DFT results

According to r²SCAN, CaYPt₂ [P4/mmm] has a NN Y–Pt separation of 2.95 Å and a NN Ca–Pt separation of 3.09 Å.
According to r²SCAN+rVV10, La₃Te₄Br [Pnma] has a NN La–Br separation of 3.06 Å and a NN La–Te separation of 3.28 Å.